CoAg₃Zn₄ in P4/mmm | r²SCAN-L | density of states within about 0.2 eV of the Fermi level 0.306 states/eV per atom
Mo₅Sn in Cmmm | DFT-PBEsol | density of states within about 0.2 eV of the Fermi level 0.887 states/eV per atom | Drude plasma energy (mean over directions) 4.824 eV | resistivity times mean free path, ρλ (mean over directions) 8.706 10⁻¹⁶ Ω m²
Zn₂PtAg in Pmmm | LDA (VWN) | density of states within about 0.2 eV of the Fermi level 0.308 states/eV per atom | mean Fermi velocity 9.303 10⁵ m/s
Rb₂In₂PbSn in P4mm, +1.8% shear deformation between [001] and [110] | WC (remark: doubtful) | density of states within about 0.2 eV of the Fermi level 0.221 states/eV per atom